compound; symmetry; method; ρ [g/cm3]; ΔE vs. competing phases [meV/atom]; atomization energy per atom [eV/atom]; expt.
calcium azide; Fddd, no. 70; r2SCAN; 2.24; 86; 4.60; density 2.2 g/cm³
magnesium selenite; Pnma, no. 62; r2SCAN; 4.44; 37; 4.30; -